Simulation summary

crystal  system  theory  remark  result
H atom transfer from adsorbed SiHBr3 to the Si-terminated (112) surface of tetragonal MoSi2, leaving SiBr3*  -  r²SCAN+rVV10//rev-vdW-DF2  not checked against measurements  reaction energy (each species adsorbed separately) -1.43 eV
the reaction CCHC(C)O* + O* → CCC(C)O* + OH* on Mo(110)  -  RPBE//rev-vdW-DF2  not checked against measurements  reaction energy (each species adsorbed separately) 1.37 eV
formation of TiI3* and HI* from TiI4* and H* on the silicon-terminated TiSi(210) surface (indexed with b < c < a)  -  optB88-vdW//rev-vdW-DF2  this method puts whole depositions too far uphill  reaction energy (each species adsorbed separately) 0.95 eV
chlorinated monoclinic HfO2(-111), with 9.2 Cl per nm²  ligand transfer Cl* + BBr3 → Br* + BClBr2, which hands Br to a top Hf atom (originally bonded to 4 O and 3 Cl), 1.31 nm² cell  r²SCAN+rVV10  not checked against measurements; a far lower form of the product probably exists; includes the strain of a crowded layer  reaction energy (from the separated reactants to the separated products) -0.05 eV; reaction energy (from the separated reactants to the adsorbed products, before desorption) -0.36 eV; desorption energy of the gaseous product 0.31 eV